Simulation summary

Crystal & Symmetry & Case & Functional & Remark & Calculated band gap [eV] \\
\hline
LiVRuSi (lithium vanadium ruthenium silicide) & F-43m, no. 216 & on the lattice of LiTaRuSi & evGW0@r2SCAN & - & 0.60 \\
C8Nb3Si5 & P3m1, no. 156 & - & vdW-DF2 & - & 0.00 \\
Sc-Au-Zn compound ScAu6Zn & P4/mmm, no. 123 & - & vdW-DF-C09 & - & 0.00 \\
Cr-Au compound Cr3Au5 & Cmmm, no. 65 & at 6 GPa & DFT-PBEsol & not the ground state & 0.00 \\
Mg-Zr-Sc-Ru compound MgZr2ScRu2 & P4mm, no. 99 & - & DFT-r2SCAN & - & 0.00 \\
AsLa2Se & P4/mmm, no. 123 & - & BEEF-vdW & - & 0.00 \\
CH4N2Se & P4/nmm, no. 129 & - & RS-DDH & - & 5.93 \\
Nb-Ru compound Nb3Ru & Pm-3n, no. 223 & - & TASK & - & 0.00 \\